First-principles data

reaction RhCl(PF3)2* + B* → Rh(PF3)2* + BCl* on the Rh(100) surface by rev-vdW-DF2 (remark: this method missed its lab check; a bond is so stretched that an adsorbate may be little more than its pieces; the barrier may be far too high, as the path may not begin at the reactant's lowest pose) -> ETS − EIS, with the reactants adsorbed separately as the initial state 0.92 eV